DFT results

At the GGA-PBEsol level, As1 B4 N1 P2 (space group No. 6) (remark: without LO-TO splitting) shows a highest zone-center phonon of 898 cm⁻¹. According to GGA-PBEsol, lead(II) pyrophosphate (space group No. 12) (remark: without LO-TO splitting) has a highest zone-center phonon of 1037 cm⁻¹. At the PET-MAD-S 1.6 (machine-learned potential) level, Ba1 Ca1 P1 (space group No. 129) (remark: without LO-TO splitting) shows a highest zone-center phonon of 248 cm⁻¹. According to PET-OMAD-S (machine-learned potential), Nb1 Ru3 Sn2 V1 (space group No. 160) (remark: without LO-TO splitting) has a highest zone-center phonon of 257 cm⁻¹. At the GGA-PBEsol level, Ag1 Al1 Co1 (space group No. 156) (remark: without LO-TO splitting) shows a highest zone-center phonon of 335 cm⁻¹. At the PET-MAD-S 1.6 (machine-learned potential) level, Ga3 Pd1 Sn2 Zn3 (space group No. 189) (remark: doubtful: it relaxed to a cell whose proportions differ from the given one's by over 8%; without LO-TO splitting) shows a highest zone-center phonon of 190 cm⁻¹. According to PET-OMat-S (machine-learned potential), Zr10MnW (space group P-1) (remark: without LO-TO splitting) has a highest zone-center phonon of 200 cm⁻¹. According to optB88-vdW, GaBPAs (space group R3m) (remark: without LO-TO splitting) has a highest zone-center phonon of 695 cm⁻¹. According to MACE-MPA-0 (machine-learned potential), Ag1 La2 Pt2 (space group No. 65) (remark: without LO-TO splitting) has a highest zone-center phonon of 138 cm⁻¹. According to PET-OMat-S (machine-learned potential), As2 Ga2 Sr1 (space group No. 194) (remark: without LO-TO splitting) has a highest zone-center phonon of 259 cm⁻¹. According to PET-OMat-S (machine-learned potential), Ni1 Si4 Zr4 (space group No. 12) (remark: without LO-TO splitting) has a highest zone-center phonon of 400 cm⁻¹. At the PET-OMat-S (machine-learned potential) level, B1 Cu2 Se4 Tl1 (space group No. 40) (remark: without LO-TO splitting) shows a highest zone-center phonon of 538 cm⁻¹. At the SevenNet-l3i5 (machine-learned potential) level, Cr2 Mn1 V5 (space group No. 139) (remark: without LO-TO splitting) shows a highest zone-center phonon of 309 cm⁻¹. At the GGA-PBEsol level, Sb4 Ti1 Zr3 (space group No. 156) (remark: without LO-TO splitting) shows a highest zone-center phonon of 250 cm⁻¹. At the GGA-PBEsol level, Pb3CaO4 (space group Cmmm) (remark: without LO-TO splitting) shows a highest zone-center phonon of 387 cm⁻¹. At the MACE-MPA-0 (machine-learned potential) level, Ba1 Ge2 Ni1 (space group No. 63) (remark: without LO-TO splitting) shows a highest zone-center phonon of 190 cm⁻¹.